Task: estimate the optB86b-vdW result for a bilayer of MoSiGeN4 (N-Si-N-Mo-N-Ge-N from the bottom) on MoSi2N4 in AbBcBbA AcCbCcA stacking (sites lettered from the bottom, anions in capitals, strained to a common lattice) (remark: not checked against measurements).
Answer: relative energy with respect to AbBcBbA BaAcAaB stacking 79.76 meV per unit cell, vertical separation between the closest atomic planes of neighboring layers 3.461 Å and ΔV (top vacuum − bottom vacuum) -568.8 mV

Task: estimate the r2SCAN+rVV10 result for a bilayer of WSiGeN4 (N-Si-N-W-N-Ge-N from the bottom) on WSiGeN4 (N-Ge-N-W-N-Si-N from the bottom) with its upper layer shifted 5/6 of the cell's long diagonal from AbBcBbA AcCbCcA stacking (sites lettered from the bottom, anions in capitals, AbBcBbA BaAcAaB is at 1/3) (remark: not checked against measurements).
Answer: relative energy with respect to AbBcBbA BaAcAaB stacking 71.52 meV per unit cell and vertical separation between the closest atomic planes of neighboring layers 3.290 Å

Task: estimate the DFT (LDA) result for a bilayer of WSiGeN4 (N-Si-N-W-N-Ge-N from the bottom) on MoSi2N4 in AbBcBbA CbBaBbC stacking (registry given bottom first, anions in caps, strained to a shared lattice constant a) (remark: not checked against measurements).
Answer: relative energy with respect to AbBcBbA BaAcAaB stacking 44.64 meV per unit cell, vertical separation between the closest atomic planes of neighboring layers 3.188 Å, ΔV (top vacuum − bottom vacuum) -542.9 mV, interlayer shear frequency ω_S in the rigid-layer model 5.9 cm^-1 and layer-breathing mode (LBM) frequency for rigid layers 21.2 cm^-1